First-principles data

FrCs2I3Cl6 (C2/m) by PBEsol → V/N 34.8 A^3/atom
Zn$_3$CuIr$_2$ (Cmmm, #65), at the lattice parameters of Ir$_2$AuZn$_3$ by r²SCAN → nearest-neighbor distance averaged over all atoms 2.598 angstrom, average nearest-neighbor distance at the 14-coordinate Cu site 2.803 angstrom